Calculated properties

Na3P3O6N3H3·H2O (space group C2) was studied in r²SCAN shifted to the HSE06 gap, where its refractive index n for 589 nm light polarised at 41° to the c axis equals 1.58, its refractive index n along [010] at λ = 589 nm equals 1.58 and its refractive index for 589 nm light polarised at an angle of 27° to the a-axis equals 1.61. Cu2 Fe1 Rh1 (space group I-4m2) was studied in r2SCAN, where its volume per atom equals 12.4 Å3/atom. Hf1 P4 Pd4 Zr2 (space group Pm) was studied in r2SCAN, where its plasma frequency equals 1.17 eV, its RMS Fermi velocity equals 2.89 ×10⁵ m/s, its product of electrical resistivity ρ and carrier mean free path λ equals 113 ×10⁻¹⁶ Ω m², its ħω_p,min equals 0.95 eV, its max. plasma freq. equals 1.37 eV and its ρ × λ (best axis) equals 94.6 ×10⁻¹⁶ Ω m². Within r2SCAN, Ni1 P1 Zn1 (space group F-43m) is found to have a dNN(Ni–P) of 2.36 angstrom and a dNN(Ni–Zn) of 2.36 angstrom.